With DFT-r2SCAN, we obtain for Ti3Rh4In (space group Pmma) an average QTAIM charge of Ti of 1.49 e, an average QTAIM charge of Rh of -1.22 e and an average QTAIM charge of In of 0.41 e.